crystal  system  functional  W–Cl bond length (avg.) [Å]  mean distance from tungsten to its oxo oxygen atoms [Å]  mean W–OH bond distance [Å]  mean W–O(H2O) bond length [Å]  count of donated hydrogen bonds to outer-sphere water  number of hydrogen bonds donated to the solute by outer-shell water molecules
water-solvated [WOCl2(OH)(H2O)2] complex  octahedral, doublet  B3LYP-D4/C-PCM with 12 explicit outer waters  2.426  1.716  1.951  2.197  5  2